Simulation summary

Calculations on negative charge carriers (e⁻) in orthorhombic Ga2AlN3 (Imm2) with r²SCAN + SOC yield a Seebeck coefficient at 600 K (doping 1e+18 per cm³) of -396 μV/K, a Seebeck coefficient at 600 K (doping 1e+19 per cm³) of -206 μV/K and a Seebeck coefficient at 600 K (doping 1e+20 per cm³) of -68 μV/K.
With HSE06 + SOC, we obtain for holes in In2Te2S (C2/m) a Seebeck coefficient at 600 K (doping 1e+18 per cm³) of 576 μV/K, a Seebeck coefficient at 600 K (doping 1e+19 per cm³) of 379 μV/K, a Seebeck coefficient at 600 K (doping 1e+20 per cm³) of 194 μV/K and a Seebeck coefficient at 600 K (doping 1e+21 per cm³) of 68 μV/K.